| Crystal | Space group | System | Theory | Remark | Result |
|---|---|---|---|---|---|
| zinc-blende CdS | F-43m | temperature: 300, mass of: Cd, mass: 300.0 | Boltzmann equation in the hybrid HSE06, with Cd's mass set to 300 | - | mean lattice thermal conductivity at 300 K by the Boltzmann equation in HSE06, with one element's mass changed 10.80 W/(m K); lattice thermal conductivity in its best direction at 300 K by the Boltzmann equation in HSE06, with one element's mass changed 10.80 W/(m K); lattice thermal conductivity in its worst direction at 300 K by the Boltzmann equation in HSE06, with one element's mass changed 10.80 W/(m K); ratio of the best direction's lattice thermal conductivity to the worst's at 300 K by the Boltzmann equation in HSE06, with one element's mass changed 1.00; mean lattice thermal conductivity with one isotope of each element at 300 K by the Boltzmann equation in HSE06, with one element's mass changed 11.39 W/(m K); mean width of the phonons, as a share of their frequency, at 300 K by the Boltzmann equation in HSE06, with one element's mass changed 1.30 % |
| KGdCuO3 | C2/m | temperature: 300, mass of: K, mass: 133.0 | Boltzmann equation in the hybrid HSE06, with K's mass set to 133 | without scattering by spins | mean lattice thermal conductivity at 300 K by the Boltzmann equation in HSE06, with one element's mass changed 4.28 W/(m K); lattice thermal conductivity in its best direction at 300 K by the Boltzmann equation in HSE06, with one element's mass changed 6.20 W/(m K); lattice thermal conductivity in its worst direction at 300 K by the Boltzmann equation in HSE06, with one element's mass changed 2.09 W/(m K); ratio of the best direction's lattice thermal conductivity to the worst's at 300 K by the Boltzmann equation in HSE06, with one element's mass changed 2.96; mean lattice thermal conductivity with one isotope of each element at 300 K by the Boltzmann equation in HSE06, with one element's mass changed 4.32 W/(m K); lattice thermal conductivity along a at 300 K by the Boltzmann equation in HSE06, with one element's mass changed 4.54 W/(m K) |
| zinc-blende GeSi | F-43m | temperature: 300, mass of: Si, mass: 72.6 | Boltzmann equation in the hybrid HSE06, with Si's mass set to 72.6 | - | mean lattice thermal conductivity at 300 K by the Boltzmann equation in HSE06, with one element's mass changed 82.70 W/(m K); lattice thermal conductivity in its best direction at 300 K by the Boltzmann equation in HSE06, with one element's mass changed 82.70 W/(m K); lattice thermal conductivity in its worst direction at 300 K by the Boltzmann equation in HSE06, with one element's mass changed 82.70 W/(m K); ratio of the best direction's lattice thermal conductivity to the worst's at 300 K by the Boltzmann equation in HSE06, with one element's mass changed 1.00; mean lattice thermal conductivity with one isotope of each element at 300 K by the Boltzmann equation in HSE06, with one element's mass changed 91.68 W/(m K); mean width of the phonons, as a share of their frequency, at 300 K by the Boltzmann equation in HSE06, with one element's mass changed 0.30 % |
| Mg2GaSbN4 | Pmn2_1 | temperature: 300, mass of: Ga, mass: 114.8 | Boltzmann equation in the hybrid HSE06, with Ga's mass set to 114.8 | - | mean lattice thermal conductivity at 300 K by the Boltzmann equation in HSE06, with one element's mass changed 63.54 W/(m K); lattice thermal conductivity in its best direction at 300 K by the Boltzmann equation in HSE06, with one element's mass changed 80.80 W/(m K); lattice thermal conductivity in its worst direction at 300 K by the Boltzmann equation in HSE06, with one element's mass changed 48.20 W/(m K); ratio of the best direction's lattice thermal conductivity to the worst's at 300 K by the Boltzmann equation in HSE06, with one element's mass changed 1.68; mean lattice thermal conductivity with one isotope of each element at 300 K by the Boltzmann equation in HSE06, with one element's mass changed 67.69 W/(m K); mean width of the phonons, as a share of their frequency, at 300 K by the Boltzmann equation in HSE06, with one element's mass changed 0.42 % |
| NaPtGaO4 | Imma | temperature: 300, mass of: Na, mass: 137.0 | Boltzmann equation in the hybrid HSE06, with Na's mass set to 137 | - | mean lattice thermal conductivity at 300 K by the Boltzmann equation in HSE06, with one element's mass changed 12.36 W/(m K); lattice thermal conductivity in its best direction at 300 K by the Boltzmann equation in HSE06, with one element's mass changed 14.74 W/(m K); lattice thermal conductivity in its worst direction at 300 K by the Boltzmann equation in HSE06, with one element's mass changed 11.12 W/(m K); ratio of the best direction's lattice thermal conductivity to the worst's at 300 K by the Boltzmann equation in HSE06, with one element's mass changed 1.33; mean lattice thermal conductivity with one isotope of each element at 300 K by the Boltzmann equation in HSE06, with one element's mass changed 12.41 W/(m K); mean width of the phonons, as a share of their frequency, at 300 K by the Boltzmann equation in HSE06, with one element's mass changed 1.13 % |
| Mg2ZnO3 | P-3m1 | temperature: 300, mass of: Zn, mass: 24.3 | Boltzmann equation in the hybrid HSE06, with Zn's mass set to 24.3 | - | mean lattice thermal conductivity at 300 K by the Boltzmann equation in HSE06, with one element's mass changed 23.42 W/(m K); lattice thermal conductivity in its best direction at 300 K by the Boltzmann equation in HSE06, with one element's mass changed 24.69 W/(m K); lattice thermal conductivity in its worst direction at 300 K by the Boltzmann equation in HSE06, with one element's mass changed 20.86 W/(m K); ratio of the best direction's lattice thermal conductivity to the worst's at 300 K by the Boltzmann equation in HSE06, with one element's mass changed 1.18; mean lattice thermal conductivity with one isotope of each element at 300 K by the Boltzmann equation in HSE06, with one element's mass changed 24.65 W/(m K); mean width of the phonons, as a share of their frequency, at 300 K by the Boltzmann equation in HSE06, with one element's mass changed 1.40 % |
| spinel Sn3N4 | Fd-3m | temperature: 300, mass of: Sn, mass: 28.1 | Boltzmann equation in the hybrid HSE06, with Sn's mass set to 28.1 | - | mean lattice thermal conductivity at 300 K by the Boltzmann equation in HSE06, with one element's mass changed 68.88 W/(m K); lattice thermal conductivity in its best direction at 300 K by the Boltzmann equation in HSE06, with one element's mass changed 68.88 W/(m K); lattice thermal conductivity in its worst direction at 300 K by the Boltzmann equation in HSE06, with one element's mass changed 68.88 W/(m K); ratio of the best direction's lattice thermal conductivity to the worst's at 300 K by the Boltzmann equation in HSE06, with one element's mass changed 1.00; mean lattice thermal conductivity with one isotope of each element at 300 K by the Boltzmann equation in HSE06, with one element's mass changed 71.16 W/(m K); mean width of the phonons, as a share of their frequency, at 300 K by the Boltzmann equation in HSE06, with one element's mass changed 0.41 % |
| disilicon dinitride oxide (Si2ON2) | Cmc2_1 | temperature: 300, mass of: O, mass: 64.0 | Boltzmann equation in the hybrid HSE06, with O's mass set to 64 | - | mean lattice thermal conductivity at 300 K by the Boltzmann equation in HSE06, with one element's mass changed 75.38 W/(m K); lattice thermal conductivity in its best direction at 300 K by the Boltzmann equation in HSE06, with one element's mass changed 84.52 W/(m K); lattice thermal conductivity in its worst direction at 300 K by the Boltzmann equation in HSE06, with one element's mass changed 61.32 W/(m K); ratio of the best direction's lattice thermal conductivity to the worst's at 300 K by the Boltzmann equation in HSE06, with one element's mass changed 1.38; mean lattice thermal conductivity with one isotope of each element at 300 K by the Boltzmann equation in HSE06, with one element's mass changed 77.14 W/(m K); mean width of the phonons, as a share of their frequency, at 300 K by the Boltzmann equation in HSE06, with one element's mass changed 0.30 % |
| HgCdSeS | R3m | temperature: 300, mass of: Hg, mass: 112.4 | Boltzmann equation in the hybrid HSE06, with Hg's mass set to 112.4 | - | mean lattice thermal conductivity at 300 K by the Boltzmann equation in HSE06, with one element's mass changed 2.73 W/(m K); lattice thermal conductivity in its best direction at 300 K by the Boltzmann equation in HSE06, with one element's mass changed 2.82 W/(m K); lattice thermal conductivity in its worst direction at 300 K by the Boltzmann equation in HSE06, with one element's mass changed 2.56 W/(m K); ratio of the best direction's lattice thermal conductivity to the worst's at 300 K by the Boltzmann equation in HSE06, with one element's mass changed 1.10; mean lattice thermal conductivity with one isotope of each element at 300 K by the Boltzmann equation in HSE06, with one element's mass changed 2.75 W/(m K); mean width of the phonons, as a share of their frequency, at 300 K by the Boltzmann equation in HSE06, with one element's mass changed 4.25 % |
| Mg2ZnS3 | Cmc2_1 | temperature: 300, mass of: Mg, mass: 65.4 | Boltzmann equation in the hybrid HSE06, with Mg's mass set to 65.4 | - | mean lattice thermal conductivity at 300 K by the Boltzmann equation in HSE06, with one element's mass changed 22.91 W/(m K); lattice thermal conductivity in its best direction at 300 K by the Boltzmann equation in HSE06, with one element's mass changed 24.03 W/(m K); lattice thermal conductivity in its worst direction at 300 K by the Boltzmann equation in HSE06, with one element's mass changed 21.70 W/(m K); ratio of the best direction's lattice thermal conductivity to the worst's at 300 K by the Boltzmann equation in HSE06, with one element's mass changed 1.11; mean lattice thermal conductivity with one isotope of each element at 300 K by the Boltzmann equation in HSE06, with one element's mass changed 24.48 W/(m K); mean width of the phonons, as a share of their frequency, at 300 K by the Boltzmann equation in HSE06, with one element's mass changed 1.50 % |
| MgMnTe2 | P-4m2 | temperature: 300, mass of: Mg, mass: 112.4 | Boltzmann equation in the hybrid HSE06, with Mg's mass set to 112.4 | without scattering by spins | mean lattice thermal conductivity at 300 K by the Boltzmann equation in HSE06, with one element's mass changed 7.81 W/(m K); lattice thermal conductivity in its best direction at 300 K by the Boltzmann equation in HSE06, with one element's mass changed 8.12 W/(m K); lattice thermal conductivity in its worst direction at 300 K by the Boltzmann equation in HSE06, with one element's mass changed 7.65 W/(m K); ratio of the best direction's lattice thermal conductivity to the worst's at 300 K by the Boltzmann equation in HSE06, with one element's mass changed 1.06; mean lattice thermal conductivity with one isotope of each element at 300 K by the Boltzmann equation in HSE06, with one element's mass changed 8.00 W/(m K); lattice thermal conductivity along a at 300 K by the Boltzmann equation in HSE06, with one element's mass changed 7.65 W/(m K) |
| La4O4Se2S | Amm2 | temperature: 300, mass of: Se, mass: 32.1 | Boltzmann equation in the hybrid HSE06, with Se's mass set to 32.1 | - | mean lattice thermal conductivity at 300 K by the Boltzmann equation in HSE06, with one element's mass changed 4.33 W/(m K); lattice thermal conductivity in its best direction at 300 K by the Boltzmann equation in HSE06, with one element's mass changed 6.02 W/(m K); lattice thermal conductivity in its worst direction at 300 K by the Boltzmann equation in HSE06, with one element's mass changed 2.40 W/(m K); ratio of the best direction's lattice thermal conductivity to the worst's at 300 K by the Boltzmann equation in HSE06, with one element's mass changed 2.51; mean lattice thermal conductivity with one isotope of each element at 300 K by the Boltzmann equation in HSE06, with one element's mass changed 4.35 W/(m K); mean width of the phonons, as a share of their frequency, at 300 K by the Boltzmann equation in HSE06, with one element's mass changed 2.01 % |
| ZnBe3Te4 | I-42m | temperature: 300, mass of: Zn, mass: 9.0 | Boltzmann equation in the hybrid HSE06, with Zn's mass set to 9 | - | mean lattice thermal conductivity at 300 K by the Boltzmann equation in HSE06, with one element's mass changed 41.34 W/(m K); lattice thermal conductivity in its best direction at 300 K by the Boltzmann equation in HSE06, with one element's mass changed 42.32 W/(m K); lattice thermal conductivity in its worst direction at 300 K by the Boltzmann equation in HSE06, with one element's mass changed 39.37 W/(m K); ratio of the best direction's lattice thermal conductivity to the worst's at 300 K by the Boltzmann equation in HSE06, with one element's mass changed 1.07; mean lattice thermal conductivity with one isotope of each element at 300 K by the Boltzmann equation in HSE06, with one element's mass changed 60.10 W/(m K); mean width of the phonons, as a share of their frequency, at 300 K by the Boltzmann equation in HSE06, with one element's mass changed 0.34 % |
| Mg3ZnO4 | Pm-3m | temperature: 300, grain: 20, mass of: Zn, mass: 24.3 | Boltzmann equation in the hybrid HSE06, with Zn's mass set to 24.3 | - | mean lattice thermal conductivity at 300 K by the Boltzmann equation in HSE06, with one element's mass changed 38.64 W/(m K); lattice thermal conductivity in its best direction at 300 K by the Boltzmann equation in HSE06, with one element's mass changed 38.64 W/(m K); lattice thermal conductivity in its worst direction at 300 K by the Boltzmann equation in HSE06, with one element's mass changed 38.64 W/(m K); ratio of the best direction's lattice thermal conductivity to the worst's at 300 K by the Boltzmann equation in HSE06, with one element's mass changed 1.00; mean lattice thermal conductivity with one isotope of each element at 300 K by the Boltzmann equation in HSE06, with one element's mass changed 40.60 W/(m K); mean width of the phonons, as a share of their frequency, at 300 K by the Boltzmann equation in HSE06, with one element's mass changed 1.13 % |
| AgZn2GaS4 | I-42m | temperature: 300, mass of: Ga, mass: 27.0 | Boltzmann equation in the hybrid HSE06, with Ga's mass set to 27 | - | mean lattice thermal conductivity at 300 K by the Boltzmann equation in HSE06, with one element's mass changed 5.26 W/(m K); lattice thermal conductivity in its best direction at 300 K by the Boltzmann equation in HSE06, with one element's mass changed 5.58 W/(m K); lattice thermal conductivity in its worst direction at 300 K by the Boltzmann equation in HSE06, with one element's mass changed 4.63 W/(m K); ratio of the best direction's lattice thermal conductivity to the worst's at 300 K by the Boltzmann equation in HSE06, with one element's mass changed 1.20; mean lattice thermal conductivity with one isotope of each element at 300 K by the Boltzmann equation in HSE06, with one element's mass changed 5.37 W/(m K); mean width of the phonons, as a share of their frequency, at 300 K by the Boltzmann equation in HSE06, with one element's mass changed 1.96 % |